First-principles data

Sn4Se3S5, sheet | r2SCAN meta-GGA (remark: doubtful: the cell and its end members may not have kept one structure) | mixing energy relative to isostructural SnS2 and SnSe2 sheets: 6.233 meV per atom